First-principles data

CoPt4Ni4 [I4/mmm] by PBEsol -> transverse acoustic velocity vT in polycrystalline form 2.476 km/s, ΘD (elastic) 354.0 K
NaCN₄H₃O [Pmma], 2D form, number of layers: 1 by HSE06+D3 -> energy of cleavage 0.87 J m⁻²
Ni₄La₂MgGe₃ [P-4m2], neutral Ge vacancy (4-fold site), 30-site supercell, all Δμ = 0 relative to the elemental phases by HSE06 (remark: doubtful: it includes the strain energy of another functional's geometry) -> ΔEf 3.10 eV
AgCuGa2Te2Se2 [C2] by PBEsol -> volume per atom 25.5 Å^3/atom
Co₄HfAs₂ [P4₂/mnm], Sn at the As position, 1 of 8 replaced by r2SCAN -> density of states within about 0.4 eV of the Fermi energy 0.605 states/eV per atom, spin polarisation near the Fermi level -43.61 %, cell spin magnetic moment 23.21 Bohr magnetons, largest on-site spin moment 1.602 Bohr magnetons
ytterbium dibromide (YbBr₂) [Pbcn], (010)-oriented surface, d_slab = 8.1 Å by TM (remark: 4f levels left out) -> ionization potential 7.09 eV
SnZnCu₁₄ [Amm2], neutral Cu vacancy (site 5 of 7), 48-atom host supercell by HISS -> density of states within about 0.4 eV of the Fermi energy 0.218 states/eV per atom
indium sulphide (In₂S₃) [R-3c], I at the S position, 1 of 18 replaced by PBEsol -> computed width of the largest electronic gap close to EF 0.260 eV, computed highest occupied to lowest unoccupied eigenvalue gap 0.000 eV [lab value: undoped In2S3 (β, I41/amd): band gap 2.0 eV]
Al₂Cs₂P₂S [C2/m] by SevenNet-l3i5 (machine-learned potential) -> bulk modulus B 24 GPa
Eu2CN2Cl2 [C2/m], (100) surface, 9.4 Å film by r2SCAN -> surface energy per unit area 0.78 J m⁻²
TlSrO₂Br(010) surface [P2₁/m], d_slab = 4.4 Å by TASK -> ionization potential 6.04 eV
AlPtCa(010) surface [Pbcm], d_slab = 15.1 Å by PBEsol -> computed band gap 0.00 eV
MoW₂Se₂Te₄ [P3m1], neutral Te vacancy (site 4 of 4), 36-site supercell, all Δμ = 0 relative to the elemental phases by HSE06 (remark: doubtful: it includes the strain energy of another functional's geometry) -> ΔEf 2.58 eV
Cr₂Y₂CSi₂(100) surface [C2/m], d_slab = 8.5 Å by r2SCAN+rVV10 -> total magnetic moment per atom 0.74 μ_B/atom
Ni₂SrF₆ [P-31m] by PBEsol -> elastic constant C44 38.67 GPa, largest on-site spin moment 1.675 Bohr magnetons, Poisson's ratio νH in the Hill approximation 0.344, aggregate compressional wave velocity VP 5.140 km/s, transverse acoustic velocity vT in polycrystalline form 2.508 km/s, ΘD (elastic) 350.9 K
SnGe4C [I-4m2], (100) surface, 7.6 Å film, hydrogen-capped by r2SCAN+SOC (remark: doubtful: it includes the strain energy of another functional's geometry) -> γ (relative to bulk and molecular H₂) -0.237 J m⁻²